{"formula": "monoclinic InGe₂TaTe₈", "sg": "Cm, No. 8", "case": "+1.5% strain along [010], no Poisson relaxation", "xc": "rev-vdW-DF2", "electronic DOS in a window of about ±0.4 eV centered on the Fermi energy [states/eV per atom]": 0.360, "strain energy [meV/atom]": 1.130, "uniaxial stress σ (positive in tension) [GPa]": 0.930}
{"formula": "trigonal BSbO₄", "sg": "P3₁21, No. 152", "xc": "PBE", "remark": "without LO-TO splitting", "maximum zone-center phonon frequency (no LO-TO splitting) [1/cm]": 1009}
{"formula": "trigonal Al₃GaAs₄ (aluminum gallium arsenide)", "sg": "P3m1, No. 156", "xc": "PBEsol", "C33 [GPa]": 148.9, "C44 [GPa]": 31.59, "Poisson's ratio (Voigt–Reuss–Hill average)": 0.269, "theoretical Vickers hardness (H_v, empirical model) [GPa]": 5.902, "polycrystalline longitudinal sound velocity [km s⁻¹]": 5.491, "aggregate shear-wave velocity V_S [km s⁻¹]": 3.087}
{"formula": "orthorhombic Al₂GaPAs₂", "sg": "Imm2, No. 44", "xc": "PET-MAD-S 1.6 (machine-learned potential)", "formation enthalpy [eV/atom]": -0.59}
{"formula": "tetragonal CsNaPb₂Br₆ (cesium sodium lead bromide)", "sg": "P4/mmm, No. 123", "case": "at the lattice parameters of CsNaPb₂I₆", "xc": "PBEsol", "hole effective mass (harmonic mean over directions) [m_0]": 0.245}
{"formula": "trigonal Mo₃NbC₂N₂", "sg": "P3m1, No. 156", "case": "ε_[112̄0] = +1.6%, uniaxial", "xc": "PBEsol", "electronic DOS in a window of about ±0.2 eV centered on the Fermi energy [states/eV per atom]": 0.348, "strain energy [meV/atom]": 4.281, "uniaxial stress σ (positive in tension) [GPa]": 8.333}
{"formula": "hcp ruthenium", "sg": "P6₃/mmc, No. 194", "xc": "PBEsol", "electronic DOS in a window of about ±0.2 eV centered on the Fermi energy [states/eV per atom]": 0.791, "mean Fermi speed [10⁵ m/s]": 6.595, "T_m [K]": 2677, "observed": "melting point = 2583 K (cph)"}
{"formula": "rock-salt RbBr", "sg": "Fm-3m", "xc": "r2SCAN", "CBM effective mass [m_0]": 0.39}